At the DFT (r2SCAN) level, a Ga atom (bonded to 4 O; 3.93 Å from the defect) at an O vacancy holding one H (charge -1; as H on metal; the missing O was bonded to 1 Ga and 2 Zn; nearest metals Zn at 1.3 Å, Zn at 2.0 Å, Ga at 2.7 Å, Ga at 3.2 Å and Ga at 3.4 Å) in Ga-Zn-O in the amorphous phase (Ga:Zn at. ratio 1:2) (remark: not checked against measurements; a learned potential made the glass; metals trap two of the electrons, and in HSE06 such forms are almost never as stable as charge +1; without the cell's charged background, about 0.2 eV higher per unit of positive charge; with the core hole its sign may differ) shows an initial-state Ga 1s core-level binding energy shift relative to the Ga average in the defect-free film of -0.01 eV and an initial-state Ga 1s core-level binding energy shift relative to the same atom in the defect-free structure of -0.03 eV.

At the DFT (r2SCAN) level, a Ga atom (bonded to 4 O; to 5 O without the defect; 3.75 Å from the defect) at interstitial H (charge -1; as H on metal; nearest metals In at 1.8 Å, In at 2.1 Å, Zn at 3.0 Å, In at 3.1 Å and In at 3.4 Å) in amorphous oxide with a metal composition of In:Ga:Zn = 4:1:1 (remark: not checked against measurements; a learned potential made the glass; usually not the lowest form at this charge; without the cell's charged background, about 0.2 eV higher per unit of positive charge; with the core hole its sign may differ) shows an initial-state Ga 1s core-level binding energy shift relative to the Ga average in the defect-free film of -0.04 eV and an initial-state Ga 1s core-level binding energy shift relative to the same atom in the defect-free structure of 0.03 eV.